Computed values

Crystal  Case  Functional  Summed IAO partial charge of the outer waters [e]
aqueous [WO2F4]²⁻  octahedral, singlet  ωB97M-V/SMD//B3LYP-D4 with 12 explicit outer waters  -0.39
[Cu(C₃H₄N₂)₂]⁺ in aqueous solution  linear, singlet, ligand bound by 2 ring N, protonated at ring N ×2; ligand, in any protonation state: pyrazole  ωB97M-V/SMD//B3LYP-D4 with 12 explicit outer waters  0.13
aqueous [Zn(C2H3O2)(OH)(H2O)3]  trigonal bipyramidal, singlet, ligand bound by 1 carboxyl O; ligand, in any protonation state: acetate  ωB97M-V/SMD//B3LYP-D4 with 12 explicit outer waters  -0.05
[YF₄(OH)(H₂O)]2- in aqueous media  geometry: octahedral, multiplicity: 1  ωB97M-V/SMD//B3LYP-D4 with 12 explicit outer waters  -0.59
[Cr(C₃H₄N₂)(OH)(H₂O)₄]²⁺ in aqueous solution  octahedral, quartet, ligand bound by 1 ring N, protonated at ring N; ligand, in any protonation state: imidazole  ωB97M-V/SMD//B3LYP-D4 with 12 explicit outer waters  0.54
[Fe(C₂H₇NO)(H₂O)₄]²⁺ in aqueous solution  octahedral, quintet, ligand bound by 1 alcohol OH and 1 amine N, protonated at coordinated alcohol O; ligand, in any protonation state: ethanolamine  ωB97M-V/SMD//B3LYP-D4 with 12 explicit outer waters  0.52
aqueous species Fe(C₃H₄N₂)(H₂O)₅³⁺  octahedral, sextet, ligand bound by 1 ring N, protonated at ring N; ligand, in any protonation state: pyrazole  ωB97M-V/SMD//B3LYP-D4 with 12 explicit outer waters  0.84
[Cu(C₂H₈N₂)(H₂O)₃]²⁺ in aqueous solution  square pyramidal, doublet, ligand bound by 2 amine N; ligand, in any protonation state: ethylenediamine  ωB97M-V/SMD//B3LYP-D4 with 12 explicit outer waters  0.42
[TiO(NH₃)(H₂O)₄]²⁺ in aqueous solution  geometry: octahedral, multiplicity: 1  ωB97M-V/SMD//B3LYP-D4 with 12 explicit outer waters  0.65
[Hf(H₂PO₂)(OH)₃(H₂O)₂](aq)  octahedral, singlet, ligand bound by 1 O; ligand, in any protonation state: hypophosphite  ωB97M-V/SMD//B3LYP-D4 with 12 explicit outer waters  0.00
[Cu(HSO₄)(H₂O)₅]⁺ in aqueous solution  octahedral, doublet, ligand bound by 1 sulfuryl O, protonated at sulfuryl O; ligand, in any protonation state: sulfate  ωB97M-V/SMD//B3LYP-D4 with 12 explicit outer waters  0.49
[Ce(C₂H₃O₂)(OH)(H₂O)₅]⁺ in aqueous solution  dodecahedral, doublet, ligand bound by 2 carboxyl O; ligand, in any protonation state: acetate  ωB97M-V/SMD//B3LYP-D4 with 12 explicit outer waters  0.07